Calculated properties

crystal  space group  system  method  remark  result
orthorhombic SnGeTi2O8  Pmmm  uniaxial strain ∥ [001]: +1.6%, transverse dimensions constant  MS2  doubtful: it includes the strain energy of another functional's geometry  total energy per atom referenced to zero strain 2.042 meV/atom
monoclinic GeSi2O6  C2  (010) in-plane biaxial strain of +3.6%  PET-OMAD-S (machine-learned potential)  -  total energy per atom referenced to zero strain 10.11 meV/atom; avg. in-plane stress (+ = tension) 3.281 GPa